DFT results

Compound & Space group & Case & Theory & Remark & Result \\
\hline
cubic CoSi$_{2}$ & Fm$\bar{3}$m & neutral vacant cobalt site & r²SCAN & not checked against measurements & formation energy (against bulk Co) 2.06 eV \\
amorphous In-Ga oxide (In:Ga = 1:1) & - & In atom (neighbours O at 2.02, 2.15, 2.18, 2.18, 2.24 and 2.25 Å; nearest metal In at 3.13 Å; 5.2 Å from the defect) at an O vacancy holding one H (charge 0; as H on metal; the missing O was bonded to 3 Ga; nearest metals Ga at 1.8 Å, In at 2.0 Å, Ga at 2.7 Å, Ga at 3.3 Å and Ga at 3.4 Å) & r²SCAN & a learned potential made the glass; this form is never the stable one in HSE06 & net s spin on the atom (in its PAW sphere) 0.002 electrons; net p spin on the atom (in its PAW sphere) 0.001 electrons; net d spin on the atom (in its PAW sphere) 0.001 electrons \\
Si–H bond rupture in aqueous medium with F⁻ as the etching species (SiGe represented by the cluster SiH(GeH$_{3}$)$_{2}$–H) & - & 3 additional explicit H₂O, etchant at 1 mol L⁻¹, associative reaction path & LC-ωPBE-D3(BJ)/SMD//B3LYP-D4 & this method missed its lab check; the change with temperature is unreliable & log10 of the Eyring rate per bond in s⁻¹ (80 °C, 1 mol/L of etchant) -7.5 \\
aqueous conversion of [Cu(C3H4N2)(OH)(H2O)3]⁺ (square pyramidal, doublet, ligand bound by 1 ring N, protonated at ring N) to [Cu(C3H4N2)(OH)(H2O)4]⁺ (octahedral, doublet, ligand bound by 1 ring N, protonated at ring N) & - & balanced by liquid water; ligand, in any protonation state: pyrazole & LC-ωPBE-D3(BJ)/SMD//B3LYP-D4 with no outer waters & not checked against measurements & standard Gibbs energy change at 25 °C 12.5 kJ/mol \\
hydrogenated amorphous silicon carbon nitride (SiCN:H) with 39 at.% H (model composition Si$_{36}$N$_{22}$C$_{28}$H$_{54}$) & - & reaction Si-CH3 + CH3OH → Si-OCH3 + CH4 of one molecule with one Si-CH3 bond, single site chosen for a low-energy transition state: bond length 1.87 Å, Si under attack with 2 N and 2 C neighbors, departing C with 3 H and 1 Si neighbors and angles to the bond of 109°, 110° and 114° & r²SCAN on r²SCAN+rVV10 geometries & not checked against measurements; the glass is a bond-switching model & energy of the molecule beside the bond before it reacts (relative to the free gas and the empty glass) -0.04 eV \\
rearrangement of the cyclic adsorbate CCCHCHCH to adsorbed CHCHCHCC on the silicon-terminated (011) facet of PtSi in the b < a < c setting & - & - & harmonic transition-state theory on rev-vdW-DF2 & this method missed its lab check on barriers; the surface itself rearranges & log10 of the backward rate constant in s⁻¹ (300 °C) -0.9 \\
a shorted capacitor of polar (Pca21) Hf0.5Zr0.5O2 (001) between Re(0001) electrodes & - & 8 cation planes thick, ordered alloy, hcp Re strained to fit the film, abrupt single-domain model, polarization counted from cubic fluorite & r²SCAN+rVV10 & not checked against measurements & lower principal strain of the electrode to fit the film (positive if tensile) -4.8 %; higher principal strain of the electrode to fit the film (positive if tensile) 5.5 % \\
dissociation of an isolated ZrF$_{4}$(PH$_{3}$) molecule into ZrF$_{3}$(PH$_{3}$) and F⁻ upon capture of a free electron & - & - & r²SCAN-D4//ωB97X-D3(BJ) & not checked against measurements & thermochemical threshold energy at 0 K 3.36 eV \\
uncovered (0001) face of ruthenium & - & band of the antisymmetric C-H stretch of CH3 bonded to N (2 modes per cell) at the reacting site before the step NMe2* + H* → HNMe2 (earlier: HNMe2 dissociates at a bond to H), 1.0 nm² per periodic cell & r²SCAN+rVV10 & such values missed their lab check in r2SCAN+rVV10 & harmonic wavenumber (intensity-weighted mean) 3036 cm-1; anharmonic wavenumber (Morse estimate) 2886 cm-1; harmonic wavenumber with D in place of H 2251 cm-1 \\
rhombohedral Ni$_{12}$SrB$_{6}$ & R$\bar{3}$m & - & r²SCAN & - & lattice constant a (hexagonal axes) 9.516 Å; lattice constant c (hexagonal axes) 7.367 Å \\
a-InGaZnO$_{4}$ with an OH site density of 6.9 sites/nm² & - & reaction BuSH → SBu* + H* (by S-H scission; BuSH = butanethiol), 1.16 nm² periodic slab, gas held at 10 Pa & transition-state theory on r²SCAN+rVV10 & this method missed its lab check on sticking probabilities; a lower path may exist; one patch of a glass that a learned potential made; the product can fall back, so it assumes a further step that takes 1 s; the slab has a lower form; with estimated vibrations & log10 of the net rate per site in s⁻¹, ignoring competing reactions (150 °C) 3.9; log10 of the net rate per site in s⁻¹, ignoring competing reactions (250 °C) 2.6; log10 of the net rate per site in s⁻¹, ignoring competing reactions (350 °C) 0.1; log10 of the net rate per site in s⁻¹, ignoring competing reactions (450 °C) -1.9 \\
pristine TiN(100) & - & bis(ethylcyclopentadienyl)ruthenium adsorbed on a full inhibitor layer of pivalic acid (bound by tBuCOOH → C5H9O2* + ½ H2; 3.9 per nm²), less one molecule per cell,, in-plane cell area 1.78 nm² & transition-state theory on optB88-vdW//r²SCAN+rVV10 & not checked against measurements; its electronic state is in doubt; with estimated vibrations & log10 of the rate constant of molecular desorption in s⁻¹ (150 °C) 10.4; log10 of the rate constant of molecular desorption in s⁻¹ (250 °C) 11.9; log10 of the rate constant of molecular desorption in s⁻¹ (350 °C) 12.9 \\
D019 Ni$_{3}$Zr & - & relaxed using the r2SCAN functional & r²SCAN with spin–orbit coupling + Boltzmann transport with a constant mean free path & the same calculation in r2SCAN missed its lab check; a component's sign depends on the scattering that is assumed; so anisotropic that a polycrystal's value can lie far from the mean & ordinary weak-field Hall coefficient at 295 K (negative if electron-like) (field along a) -4.29 ×10⁻¹⁰ m³/C; ordinary weak-field Hall coefficient at 295 K (negative if electron-like) (field along c) 13.1 ×10⁻¹⁰ m³/C; ordinary weak-field Hall coefficient at 295 K (negative if electron-like) (averaged over directions) 1.50 ×10⁻¹⁰ m³/C \\
H-WSTe-on-WSe$_{2}$ bilayer (AbA CbC, upper layer Te-W-S from the interface outward) & - & bottom-up stacking notation, uppercase anions, strained into a commensurate 1×1 cell & HSE06-D3(BJ) on r²SCAN+rVV10 geometries & not checked against measurements & electrostatic potential step (vacuum above minus below) -1428.1 mV \\
amorphous HfO2 and amorphous SiO2 between TiN(001) electrodes with 1.7 more O per nm² & - & Hf atom (bonded to 5 O at 2.02 to 2.19 Å, 1 F at 2.14 Å and 1 N at 2.19 Å; bonded to the added F; 2.2 Å into the amorphous HfO2 from the electrode's outer plane) at interstitial F (1.8 Å into the amorphous HfO2 from the electrode's outer plane) in a stack & PBEsol ΔSCF on r²SCAN geometries & atoms' shifts narrowly missed their lab check; one small model of the interface; includes a wider rearrangement of the stack; a final state screened by an electron from the metal, up to 1 eV under the poorly screened one; the oxide's binding energies are probably too high & difference of the Hf 4f binding energy from that of gaseous HfF4 (the solid's counted from the Fermi level, and the gas's from the vacuum level) -8.69 eV \\
amorphous In-Ga oxide (In:Ga = 2:1) & - & Ga atom (with a share of the trapped electrons; neighbours O at 1.84, 1.91 and 1.95 Å; nearest metal In at 2.92 Å; 2.02 Å from the defect) at an O vacancy (charge 0; the missing O was bonded to 1 In and 2 Ga; nearest metals Ga at 2.0 Å, In at 2.1 Å, Ga at 2.3 Å, In at 2.4 Å and In at 3.2 Å) & HSE06 on r²SCAN geometries & such values missed their lab check; a learned potential made the glass & quadrupole coupling C_Q of ⁷¹Ga -15.4 MHz; field-gradient asymmetry η 0.59 \\